Calculated properties

* cubic hafnium carbide (Fm-3m), Ag incorporated on the Hf sublattice: r2SCAN partial charge on silver from Bader analysis 0.51 e, atomic magnetic moment of silver 0 μB, relaxation volume 0.5 Å3, shortest Ag-C interatomic distance 2.39 Å
* single-layer MoS<sub>2</sub> with an amorphous Al<sub>2</sub>O<sub>3</sub> overlayer, S vacancy (charge -2; spin moment 2 μB; 1.6 Å into the monolayer MoS2 from the interface; nearest its centre are Mo at 2.4 Å, Mo at 2.5 Å and Mo at 2.5 Å) in a stack: PBEsol on HSE06+D3(BJ) geometries (remark: atoms' shifts narrowly missed their lab check; one small model of the interface) initial-state S 2p core-level shift (CLS) in binding energy due to the defect for a single atom at 3.2 Å from its centre (higher in value of 2 inequivalent sites there) -0.81 eV, change in initial-state S 2p binding energy caused by the defect at one atom 3.3 Å from its centre -0.85 eV, change in initial-state Mo 3d binding energy caused by the defect at one atom 3.9 Å from its centre -0.78 eV, change in initial-state Mo 3d binding energy caused by the defect at one atom 4.0 Å from its centre -0.76 eV, change in initial-state Mo 3d binding energy caused by the defect at one atom 4.1 Å from its centre -0.74 eV, initial-state ΔBE(S 2p) due to the defect (avg. of 2 atoms, 4.4 Å from defect center) -0.89 eV
* SiCl<sub>2</sub> at Ni-terminated Ni<sub>2</sub>Si(100) (δ phase, b < a < c axis convention) precovered by 13.4 Si per nm², 1.05 nm² cell: r²SCAN+rVV10//rev-vdW-DF2 (remark: the same calculation in rev-vdW-DF2 missed its lab check on clean surfaces; the surface itself rearranges; the layer rearranges into a higher form than its reference, and a lower one may exist) surface binding energy of the adsorbate, E<sub>b</sub> (negative if bound) -3.08 eV, ΔE<sub>ads</sub> relative to the clean surface (positive = weaker adsorption) 0.13 eV
* wurtzite gallium nitride (P6<sub>3</sub>mc), Mn-As pair (Mn<sub>Ga</sub>–As<sub>N</sub>), charge -1, spin 5/2, about C3v symmetry, nucleus: Ga with 3 N at 1.94 to 1.95 Å and 1 As at 2.25 Å, 3.84 Å from the atom with the most spin, mean of 3 alike: HSE06 (remark: the isotropic part lacks core polarization) isotropic hf interaction constant a of ⁶⁹Ga 9.66 MHz, axial hyperfine coupling constant b of ⁶⁹Ga (with A∥ = a + 2b) 0.75 MHz
* cubic gallium arsenide, H-vacancy pair (H<sub>i</sub>–V<sub>Ga</sub>), net spin 1 μB at charge -1 and 0 μB at charge -2: DD-r²SCAN (remark: such values missed their lab check) 0 K emission peak width (FWHM) for capture of a CBM electron by the -1 charge state 0.12 eV, PL FWHM (0 K, hole capture, initial charge -2) 0.09 eV
* aqueous etch step in which HF breaks the Si-O bond of the Ga-silicate cluster SiF<sub>3</sub>-OGa(OH)<sub>2</sub>(H<sub>2</sub>O), 3 further explicit waters, etchant at 1 mol/L, associative path: LC-ωPBE-D3(BJ)/SMD//B3LYP-D4 (remark: this method missed its lab check; includes the metal's uptake of water; the metal may hold too few waters; forms with a further bridge, which can be much lower, were left out) Gibbs free energy of the third intermediate (adduct) relative to the separated reactants at 25 °C -23.2 kJ mol⁻¹, ΔG(INT4) vs. separated reactants (adduct, 25 °C) -21.3 kJ mol⁻¹, relative free energy ΔG of the Si–O bond-breaking transition state TS5 at 25 °C (separated reactants taken as zero) 14.7 kJ mol⁻¹, G(product complex) − G(separated reactants) at 25 °C -3.9 kJ mol⁻¹
* rutile titanium dioxide (P4<sub>2</sub>/mnm), F-Al pair (F<sub>O</sub>–Al<sub>Ti</sub>), charge +1, spin 1/2, about C1 symmetry, nucleus: O with 2 Ti at 1.87 to 2.03 Å and 1 Al at 1.93 Å, 2.66 Å from the atom with the most spin: r²SCAN on HSE06 geometries (remark: in a test radical the isotropic part was over 25% off the all-electron value) ¹⁷O A<sub>iso</sub> -7.50 MHz, ¹⁷O anisotropic hfi parameter (A∥ − a)/2 -6.71 MHz
* β-silicon nitride, H-H pair (H<sub>i</sub>–H<sub>i</sub>), net spin 0 μB at charge +2 and 1 μB at charge +1: HISS + one-dimensional multiphonon theory with HSE06 coupling (remark: one charge is never the lowest (negative U); the pair isn't bound at some charges; one vibration describes it poorly; from an extrapolated curve; other routes probably dominate; such values missed their lab check badly, and real capture can be far faster) direct multiphonon electron capture cross-section at room temperature, charge state +2 5.5e-15 cm²
* amorphous InGaZnO4 of low density (5.24 g/cm³), In atom (bonded to 4 O; to 5 O without the defect; 3.30 Å from the defect) at interstitial H (charge -1; as a hydroxyl; nearest metals Zn at 2.5 Å, Zn at 2.6 Å, In at 2.8 Å, Ga at 2.9 Å and Zn at 3.1 Å): r2SCAN (remark: such values missed their lab check, which had only other elements; a learned potential made the glass; the structure isn't a minimum in HSE06; metals trap two of the electrons, and in HSE06 such forms are almost never as stable as charge +1) ¹¹⁵In quadrupolar coupling constant C_Q 210 MHz, electric-field-gradient (EFG) asymmetry η 0.76
* cubic BN (F-43m) with Mg at 3.12% of the B positions and a dopant density of 2.7 × 10²¹ /cm³, periodic array of neutral dopants, at the undoped r2SCAN lattice, no spin-orbit coupling: LAK on r²SCAN geometries (remark: not checked against measurements; its carriers are neither clearly free nor bound) M<sub>tot</sub> per dopant 0.94 μB, on-site magnetic moment of magnesium 0.03 μB, magnetic moment on the nearest neighbors of Mg 0.36 μB
* HF<sub>2</sub>⁻ attack on the Si–N bond of Si(SiH<sub>3</sub>)<sub>2</sub>(NH<sub>2</sub>)–NHSiH<sub>3</sub> (SiRN cluster model) in water, 3 further explicit waters, etchant at 1 mol/L, associative path: ωB97M-V/SMD//B3LYP-D4 (remark: this method missed its lab check; in ωB97M-V/SMD it lies below a neighboring minimum, so is no barrier from that side) Gibbs energy of activation Δ‡G for TS1 measured from the isolated reactants (formation of the Si-F bond, 25 °C) 27.9 kJ mol⁻¹, Gibbs free energy change at 25 °C from the isolated reactants to the third transition state (transfer of hydrogen) 8.4 kJ mol⁻¹
* galena (lead sulfide), Cl at an interstitial site: HSE06 (remark: a lower state may be missing; the guest may have taken a host atom's site; spin-orbit coupling matters here, and is left out; this method missed its lab check) (-/+) thermodynamic transition level above the valence band edge 0.53 eV, (-/+) thermodynamic transition level below the conduction band edge 0.28 eV
* H-covered 4H-SiC(11-20), reaction AlCH3(g) + H* → AlH(CH3)* (insertion in a surface bond) at a surface Si atom, 1.07 nm² cell: r²SCAN+rVV10 saddle-point distance R(Al···Si) of the bond formed in the reaction 2.42 Å, saddle-point distance R(Al···H) of the bond formed in the reaction 1.71 Å, saddle-point distance R(Si···H) of the bond broken in the reaction 1.88 Å, lower limit for the imaginary reaction-coordinate frequency of the activated complex 252 cm⁻¹
* entrance-channel complex of the gas-phase Al(CH<sub>3</sub>)<sub>3</sub> + NH<sub>2</sub> → Al(CH<sub>2</sub>)(CH<sub>3</sub>)<sub>2</sub> + NH<sub>3</sub> abstraction, doublet: ωB97X-D3(BJ) S<sub>rel</sub> (298 K, 1 bar, separated reactants as zero) -125.6 J/(mol K), aluminum–nitrogen interatomic distance for the additional bond joining the reactants 1.79 Å, Mayer bond order (MBO) of the additional Al–N bond linking the reactants 1.15, net Hirshfeld charge on the first reactant moiety 0.21 e, net spin population on the first reactant fragment 0.93
* monoclinic HfO2 (P21/c), Nb on Hf's site next to Sc on Hf's site, charge +1, spin 1/2, about C1 symmetry, nucleus: Nb with 7 O at 1.88 to 2.28 Å, part of the defect, 4.27 Å from the atom with the most spin: HSE06 (remark: transition-metal guests' couplings missed their lab check) smallest-magnitude principal value of the ⁹³Nb hyperfine tensor -0.03 MHz, principal component of A(⁹³Nb) with the second-largest absolute value 0.26 MHz, largest-magnitude principal value of the ⁹³Nb hyperfine tensor 0.49 MHz, core-polarization contribution to the ⁹³Nb isotropic hyperfine coupling constant 0.04 MHz
* amorphous HfO2 on amorphous InGaZn4O7, Zn atom (bonded to 4 O at 1.95 to 2.06 Å; 2.6 Å from the defect's centre; 1.8 Å into the amorphous InGaZn4O7 from the interface) at an O vacancy (charge +2; 0.6 Å into the amorphous InGaZn4O7 from the interface) in a stack: HSE06 ΔSCF (remark: atoms' shifts narrowly missed their lab check; one small model of the interface; includes a wider rearrangement of the stack) Zn 2p binding energy shift relative to the average inside the defect-free amorphous InGaZn<sub>4</sub>O<sub>7</sub> -0.11 eV
* gaseous Mg(tBu)2⁺, doublet, cation of: bis(tert-butyl)magnesium: ωB97X-D3(BJ) zero-point energy correction 6.517 eV
* gaseous VMe, name: methylvanadium: binary-encounter-Bethe (BEB) theory on G0W0 levels//ωB97X-D3(BJ) (remark: not checked against measurements) σ<sub>ion</sub> (total, electron impact, 50 eV) 8.75 Å², σ<sub>ion</sub> (total, electron impact, 70 eV) 8.96 Å², σ<sub>ion</sub> (total, electron impact, 100 eV) 8.59 Å², σ<sub>ion</sub> (total, electron impact, 200 eV) 6.82 Å², σ<sub>ion</sub> (total, electron impact, 500 eV) 4.06 Å², σ<sub>ion</sub> (total, electron impact, 1000 eV) 2.48 Å²
* Ta substituting for one Al atom at a depth of 2.9 Å in Al-terminated NiAl(100): r²SCAN+rVV10 on rescaled rev-vdW-DF2 geometries (remark: the same calculation in rev-vdW-DF2 missed its lab check on pure metals; the clean slab may be magnetic) energy to replace one aluminum atom with tantalum using the elemental solids as reservoirs 1.46 eV
* the gas-phase dissociative ionization e⁻ + TiCl3(dmp) → TiCl3⁺ + dmp + 2 e⁻, dmp: 3-dimethylaminopropyl: ωB97M-V//ωB97X-D3(BJ) (remark: not checked against measurements) 0 K thermochemical threshold energy 11.83 eV
* amorphous In-Ga-Zn oxide (In:Ga:Zn = 1:4:1), Ga atom (bonded to 4 O; 3.65 Å from the defect) at interstitial H (charge +1; as a hydroxyl; nearest metals Ga at 2.4 Å, Ga at 2.4 Å, Ga at 2.7 Å, In at 3.1 Å and Ga at 3.1 Å): r2SCAN (remark: not checked against measurements; a learned potential made the glass; without the cell's charged background, about 0.2 eV higher per unit of positive charge; with the core hole its sign may differ) Ga 1s BE shift (initial state only) vs. mean Ga BE of the defect-free film 0.05 eV, initial-state ΔBE(Ga 1s) vs. the same atom without the defect 0.16 eV
* diamond-cubic germanium (Fd-3m), P–vacancy pair (V<sub>Ge</sub>–P<sub>Ge</sub>), at the measured lattice, charge 0, spin 1/2, about Cs symmetry, nucleus: P with 3 Ge at 2.38 Å, part of the defect, 3.75 Å from the atom with the most spin: HSE06 (remark: probably depends on the cell's size; sensitive to the k-mesh) spin-up minus spin-down electron count in the atom's Voronoi cell 0.006 electrons, atomic d spin population ρ<sub>d</sub> (PAW sphere) 0.001 electrons
* a free-standing (10-10) film of 6 cation layers cut from wurtzite (P63mc) AlN, 3×2 cell, bare, doped with 1 Sc for Al per 92 Å² cell, dopants in the outermost cation layer: one-shot HSE06 on r²SCAN+rVV10 orbitals and geometries (remark: not checked against measurements) solution energy (taking up rock-salt ScN and giving off wurtzite AlN) 0.151 eV per Sc
* HfO<sub>2</sub> on InGaZnO<sub>4</sub> (both amorphous), Ga atom (bonded to 4 O at 1.80 to 1.90 Å; 2.4 Å from the defect's centre; 6.8 Å into the amorphous InGaZnO4 from the interface) at an O vacancy with added 2 H (charge +4; 5.5 Å into the amorphous InGaZnO4 from the interface) in a stack: HSE06 (remark: one small model of the interface; includes a wider rearrangement of the stack; atoms move off their sites; the passivant doesn't stay bonded at the defect) ground-state IAO charge of Ga 1.08 e
* Ge vacancy defect near the (001) Ge/SiO<sub>2</sub> interface, 4.9 Å into the Ge from interface 1, at a site bonded to 4 Ge: TASK (remark: one site in one model; a nearby site is lower; a lower state of another sort isn't counted; not converged with the cell's size; the same calculation in HSE06 missed its lab check) effective correlation energy U for defect charge q = -3 0.37 eV
* α-Ga2O3 (R-3c) with Ti on 3.12% of the Ga sites (1.3×10²¹ cm⁻³), periodic array of neutral dopants, at the undoped r2SCAN lattice, site symmetry 1, no spin-orbit coupling: LAK on r²SCAN geometries (remark: not checked against measurements; another form is close in energy, and other methods may prefer it) computed Ti d in-gap level position (majority spin, mean) relative to the valence band maximum 3.87 eV, computed E<sub>min</sub>(Ti d, majority spin, gap) − E<sub>VBM</sub> 3.86 eV, computed top of the majority-spin Ti d level in the gap above the valence band edge 3.87 eV, occupancy of the majority-spin in-gap Ti d level 96 %, fraction on Ti of the majority-spin Ti d level in the gap 88 %
* w-aluminum nitride, Mo incorporated on the Al sublattice, net spin 4 μB at charge -1 and 5 μB at charge -2: HISS ΔQ in the one-dimensional configuration coordinate diagram (-1/-2) 3.15 amu^½ Å, max. atomic displacement, -1/-2 0.29 Å
* tetragonal AlInP<sub>2</sub> (P-4m2), Sb incorporated on the In sublattice, in the growth that favours it most, with chemical potentials relative to the elements of 0 eV for Sb and -0.76 eV for In: r²SCAN with HSE06 band edges (remark: not checked against measurements) formation energy at the VBM for charge state +2 -0.43 eV, formation energy at the VBM for charge state +1 0.47 eV, formation energy at the VBM for charge state 0 1.81 eV, formation energy at the VBM for charge state -1 3.96 eV, formation energy at the VBM for charge state -2 6.31 eV, formation energy for E<sub>F</sub> in the middle of the band gap 1.61 eV
* one Hf adatom at the A step of Pd(111), the step with a square microfacet: r²SCAN+rVV10 (remark: this method missed its lab check on metal adatoms; the adatom is metastable, as it's lower once it enters or rearranges the surface; the slab's magnetism may be an artefact) adatom adsorption energy at the lower step edge, referenced to the isolated atom (negative if bound) -9.110 eV
* silylation channel of the gas-phase ScBr<sub>3</sub> + Si<sub>2</sub>Cl<sub>6</sub> reaction leading to Sc(SiCl<sub>3</sub>)Br<sub>2</sub> + SiBrCl<sub>3</sub>: transition-state theory with Eckart tunneling on r²SCAN-D4//ωB97X-D3(BJ) (remark: not checked against measurements) log10 of the high-pressure-limit rate constant (cm³ molecule⁻¹ s⁻¹) at 100 °C -27.3, log10 of the high-pressure-limit rate constant (cm³ molecule⁻¹ s⁻¹) at 200 °C -24.9, log10 of the high-pressure-limit rate constant (cm³ molecule⁻¹ s⁻¹) at 300 °C -23.3, log10 of the high-pressure-limit rate constant (cm³ molecule⁻¹ s⁻¹) at 400 °C -22.1
* Mg_3 on Si(111):CH<sub>3</sub>, one CH<sub>3</sub> per outermost Si atom, unreacted with the surface: rev-vdW-DF2 (remark: the same calculation in r2SCAN+rVV10 missed its lab check) E<sub>upright</sub>/heaped − E<sub>flat</sub> 0.15 eV
* ferroelectric o-phase (Pca21) Hf<sub>0.5</sub>Zr<sub>0.5</sub>O<sub>2</sub> (111) layer between two grounded Ru (0001) contacts, 6 cation planes thick, ordered alloy, hcp Ru strained to fit the film, abrupt single-domain model, polarization counted from cubic fluorite, with Mg in place of all the outermost cations and 1 O removed for each outermost cation at its top interface, polarized toward the top interface: r²SCAN+rVV10 (remark: not checked against measurements) P<sub>⊥</sub> (E = 0, mid-film structure, vs. cubic fluorite) 34.4 μC/cm², electric displacement field at the center of the film 36.1 μC/cm², out-of-plane strain ε<sub>zz</sub> in the middle of the film (vs. bulk at the same in-plane lattice constants) 0.6 %, average out-of-plane polar off-centering of cations relative to anions in the bulk 0.17 Å